Calculated properties

Task: estimate the PBEsol at r2SCAN's lattice result for a defect pair of a B-on-Mg substitution and a Sc-on-Mg substitution (B_Mg–Sc_Mg) in MgO (magnesium oxide) (charge +1, Cs symmetry).
Answer: ⟨d(B–O)⟩ over 3 O neighbors of the defect B 1.530 Å